{"compound": "isolated neutral F–Ni atom pair", "system": "lowest state found, E(AB) − E(A) − E(B)", "method": "scalar-relativistic PBE0", "remark": "not checked against measurements", "interaction energy (0.9 Å apart) [eV]": 50.49, "interaction energy (1 Å apart) [eV]": 28.14, "interaction energy (1.1 Å apart) [eV]": 14.24, "interaction energy (1.2 Å apart) [eV]": 5.835, "interaction energy (1.3 Å apart) [eV]": 0.915, "interaction energy (1.4 Å apart) [eV]": -1.864}
{"compound": "an isolated pair of neutral Cd and In atoms", "system": "lowest electronic state found, relative to the separate atoms", "method": "scalar-relativistic Hartree-Fock", "remark": "not checked against measurements", "interaction energy (0.8 Å apart) [eV]": 667.5, "interaction energy (0.9 Å apart) [eV]": 422.5, "interaction energy (1 Å apart) [eV]": 275.2, "interaction energy (1.1 Å apart) [eV]": 183.4, "interaction energy (1.2 Å apart) [eV]": 120.2, "interaction energy (1.3 Å apart) [eV]": 78.03}
{"compound": "isolated neutral S–Zn atom pair", "system": "lowest state found, E(AB) − E(A) − E(B)", "method": "scalar-relativistic MP2", "remark": "not checked against measurements", "interaction energy (0.5 Å apart) [eV]": 933.2, "interaction energy (0.6 Å apart) [eV]": 521.2, "interaction energy (0.7 Å apart) [eV]": 288.0, "interaction energy (0.8 Å apart) [eV]": 166.1, "interaction energy (0.9 Å apart) [eV]": 100.5, "interaction energy (1 Å apart) [eV]": 63.05}
{"compound": "isolated neutral V–Tl atom pair", "system": "lowest state found, E(AB) − E(A) − E(B)", "method": "scalar-relativistic PBE0", "remark": "not checked against measurements", "interaction energy (0.7 Å apart) [eV]": 761.8, "interaction energy (0.8 Å apart) [eV]": 452.2, "interaction energy (0.9 Å apart) [eV]": 280.8}
{"compound": "an isolated pair of neutral Sn and Xe atoms", "system": "lowest electronic state found, relative to the separate atoms", "method": "scalar-relativistic Hartree-Fock", "remark": "not checked against measurements", "interaction energy (0.35 Å apart) [eV]": 9763.5, "interaction energy (0.4 Å apart) [eV]": 6850.8, "interaction energy (0.45 Å apart) [eV]": 4961.6, "interaction energy (0.5 Å apart) [eV]": 3676.1, "interaction energy (0.6 Å apart) [eV]": 2080.8, "interaction energy (0.7 Å apart) [eV]": 1237.7}
{"compound": "isolated neutral Ba–Hg atom pair", "system": "lowest state found, E(AB) − E(A) − E(B)", "method": "scalar-relativistic Hartree-Fock", "remark": "not checked against measurements", "interaction energy (0.4 Å apart) [eV]": 9326.8, "interaction energy (0.45 Å apart) [eV]": 6548.3, "interaction energy (0.5 Å apart) [eV]": 4757.3, "interaction energy (0.6 Å apart) [eV]": 2662.7, "interaction energy (0.7 Å apart) [eV]": 1546.9, "interaction energy (0.8 Å apart) [eV]": 949.1}
{"compound": "isolated neutral Cd–Sb atom pair", "system": "lowest state found, E(AB) − E(A) − E(B)", "method": "scalar-relativistic Hartree-Fock", "remark": "not checked against measurements", "interaction energy (0.35 Å apart) [eV]": 9174.0, "interaction energy (0.4 Å apart) [eV]": 6371.1, "interaction energy (0.45 Å apart) [eV]": 4631.6, "interaction energy (0.5 Å apart) [eV]": 3456.6, "interaction energy (0.6 Å apart) [eV]": 1974.3, "interaction energy (0.7 Å apart) [eV]": 1145.9}
{"compound": "an isolated pair of neutral In and Ta atoms", "system": "lowest electronic state found, relative to the separate atoms", "method": "scalar-relativistic ωB97M-V", "remark": "not checked against measurements", "interaction energy (0.4 Å apart) [eV]": 7962.3, "interaction energy (0.45 Å apart) [eV]": 5485.6, "interaction energy (0.5 Å apart) [eV]": 3884.7, "interaction energy (0.6 Å apart) [eV]": 2104.0, "interaction energy (0.7 Å apart) [eV]": 1204.6, "interaction energy (0.8 Å apart) [eV]": 706.6}
{"compound": "an isolated pair of neutral Ag and Re atoms", "system": "lowest electronic state found, relative to the separate atoms", "method": "scalar-relativistic ωB97M-V", "remark": "not checked against measurements; lacks spin-orbit coupling, which matters here", "interaction energy (1.8 Å apart) [eV]": 8.292, "interaction energy (2 Å apart) [eV]": 3.047, "interaction energy (2.2 Å apart) [eV]": 0.722, "interaction energy (2.4 Å apart) [eV]": -0.256}
{"compound": "isolated neutral Sc–Mn atom pair", "system": "lowest state found, E(AB) − E(A) − E(B)", "method": "scalar-relativistic r2SCAN", "remark": "not checked against measurements", "interaction energy (1.8 Å apart) [eV]": -0.530, "interaction energy (2 Å apart) [eV]": -0.806}
{"compound": "an isolated pair of neutral Fe and Re atoms", "system": "lowest electronic state found, relative to the separate atoms", "method": "scalar-relativistic MP2", "remark": "not checked against measurements; lacks spin-orbit coupling, which matters here", "interaction energy (1 Å apart) [eV]": 129.3, "interaction energy (1.1 Å apart) [eV]": 74.32, "interaction energy (1.2 Å apart) [eV]": 40.99, "interaction energy (2 Å apart) [eV]": 1.504}
{"compound": "isolated neutral Nb–Au atom pair", "system": "lowest state found, E(AB) − E(A) − E(B)", "method": "scalar-relativistic Hartree-Fock", "remark": "not checked against measurements", "interaction energy (0.35 Å apart) [eV]": 10860.7, "interaction energy (0.4 Å apart) [eV]": 7468.7, "interaction energy (0.45 Å apart) [eV]": 5214.0, "interaction energy (0.5 Å apart) [eV]": 3702.6, "interaction energy (0.6 Å apart) [eV]": 2015.0, "interaction energy (0.7 Å apart) [eV]": 1173.9}
{"compound": "isolated neutral B–Sn atom pair", "system": "lowest state found, E(AB) − E(A) − E(B)", "method": "scalar-relativistic CCSD(T)", "remark": "not checked against measurements", "interaction energy (0.125 Å apart) [eV]": 11358.5, "interaction energy (0.15 Å apart) [eV]": 8280.3, "interaction energy (0.2 Å apart) [eV]": 4884.4, "interaction energy (0.25 Å apart) [eV]": 3074.1, "interaction energy (0.3 Å apart) [eV]": 2019.9, "interaction energy (0.35 Å apart) [eV]": 1387.2}
{"compound": "isolated neutral F–Ar atom pair", "system": "lowest state found, E(AB) − E(A) − E(B)", "method": "scalar-relativistic LDA", "remark": "not checked against measurements", "interaction energy (0.1 Å apart) [eV]": 11907.9, "interaction energy (0.125 Å apart) [eV]": 8355.4, "interaction energy (0.15 Å apart) [eV]": 6159.9, "interaction energy (0.2 Å apart) [eV]": 3631.0, "interaction energy (0.25 Å apart) [eV]": 2282.3, "interaction energy (0.3 Å apart) [eV]": 1513.4}
{"compound": "isolated neutral Y–La atom pair", "system": "lowest state found, E(AB) − E(A) − E(B)", "method": "scalar-relativistic ωB97M-V", "remark": "not checked against measurements", "interaction energy (0.35 Å apart) [eV]": 8413.0, "interaction energy (0.4 Å apart) [eV]": 5767.5, "interaction energy (0.45 Å apart) [eV]": 4135.8, "interaction energy (0.5 Å apart) [eV]": 3065.5, "interaction energy (0.6 Å apart) [eV]": 1759.4, "interaction energy (0.7 Å apart) [eV]": 1025.6}
{"compound": "isolated neutral Br–Cs atom pair", "system": "lowest state found, E(AB) − E(A) − E(B)", "method": "scalar-relativistic ωB97M-V", "remark": "not checked against measurements", "interaction energy (0.3 Å apart) [eV]": 11142.7, "interaction energy (0.35 Å apart) [eV]": 7603.1, "interaction energy (0.4 Å apart) [eV]": 5241.8, "interaction energy (0.45 Å apart) [eV]": 3713.6, "interaction energy (0.5 Å apart) [eV]": 2728.5, "interaction energy (0.6 Å apart) [eV]": 1583.5}
{"compound": "an isolated pair of neutral F and Ba atoms", "system": "lowest electronic state found, relative to the separate atoms", "method": "scalar-relativistic r2SCAN", "remark": "not checked against measurements", "interaction energy (1.1 Å apart) [eV]": 42.16, "interaction energy (1.2 Å apart) [eV]": 23.95, "interaction energy (1.3 Å apart) [eV]": 12.85, "interaction energy (1.4 Å apart) [eV]": 5.881, "interaction energy (1.5 Å apart) [eV]": 1.352, "interaction energy (1.6 Å apart) [eV]": -1.658}
{"compound": "isolated neutral B–Mo atom pair", "system": "lowest state found, E(AB) − E(A) − E(B)", "method": "scalar-relativistic CCSD(T)", "remark": "not checked against measurements", "interaction energy (0.125 Å apart) [eV]": 9731.9, "interaction energy (0.15 Å apart) [eV]": 7029.9, "interaction energy (0.2 Å apart) [eV]": 4115.3, "interaction energy (0.25 Å apart) [eV]": 2672.3, "interaction energy (0.3 Å apart) [eV]": 1796.3, "interaction energy (0.35 Å apart) [eV]": 1230.9}
{"compound": "isolated neutral Rb–Hf atom pair", "system": "lowest state found, E(AB) − E(A) − E(B)", "method": "scalar-relativistic CCSD(T)", "remark": "not checked against measurements", "interaction energy (0.45 Å apart) [eV]": 4376.1, "interaction energy (0.5 Å apart) [eV]": 3140.7, "interaction energy (0.6 Å apart) [eV]": 1642.0, "interaction energy (0.7 Å apart) [eV]": 922.8, "interaction energy (0.8 Å apart) [eV]": 554.9, "interaction energy (0.9 Å apart) [eV]": 347.1}
{"compound": "isolated neutral Si–Mn atom pair", "system": "lowest state found, E(AB) − E(A) − E(B)", "method": "scalar-relativistic MP2", "remark": "not checked against measurements", "interaction energy (0.15 Å apart) [eV]": 11839.5, "interaction energy (0.2 Å apart) [eV]": 6774.7, "interaction energy (0.25 Å apart) [eV]": 4327.4, "interaction energy (0.3 Å apart) [eV]": 2870.6, "interaction energy (0.35 Å apart) [eV]": 1938.2, "interaction energy (0.4 Å apart) [eV]": 1353.5}
{"compound": "isolated neutral Si–Lu atom pair", "system": "lowest state found, E(AB) − E(A) − E(B)", "method": "scalar-relativistic Hartree-Fock", "remark": "not checked against measurements", "interaction energy (1.2 Å apart) [eV]": 51.69, "interaction energy (1.3 Å apart) [eV]": 34.06, "interaction energy (1.4 Å apart) [eV]": 22.74, "interaction energy (1.5 Å apart) [eV]": 15.36, "interaction energy (1.6 Å apart) [eV]": 10.45, "interaction energy (1.8 Å apart) [eV]": 4.759}
{"compound": "isolated system of two neutral silicon atoms", "system": "lowest state found, E(AB) − E(A) − E(B)", "method": "scalar-relativistic ωB97M-V", "remark": "not checked against measurements", "interaction energy (1.5 Å apart) [eV]": 4.556, "interaction energy (1.6 Å apart) [eV]": 1.693, "interaction energy (1.8 Å apart) [eV]": -1.478, "interaction energy (2 Å apart) [eV]": -2.861}
{"compound": "isolated neutral P–In atom pair", "system": "lowest state found, E(AB) − E(A) − E(B)", "method": "scalar-relativistic LDA", "remark": "not checked against measurements", "interaction energy (0.6 Å apart) [eV]": 787.8, "interaction energy (0.7 Å apart) [eV]": 481.3, "interaction energy (0.8 Å apart) [eV]": 288.7, "interaction energy (0.9 Å apart) [eV]": 174.8, "interaction energy (1 Å apart) [eV]": 108.6, "interaction energy (1.1 Å apart) [eV]": 69.14}
{"compound": "isolated neutral Nb–Cs atom pair", "system": "lowest state found, E(AB) − E(A) − E(B)", "method": "scalar-relativistic LDA", "remark": "not checked against measurements", "interaction energy (1.4 Å apart) [eV]": 56.56, "interaction energy (1.5 Å apart) [eV]": 37.58, "interaction energy (1.6 Å apart) [eV]": 24.79, "interaction energy (1.8 Å apart) [eV]": 10.22, "interaction energy (2 Å apart) [eV]": 3.572, "interaction energy (2.2 Å apart) [eV]": 0.735}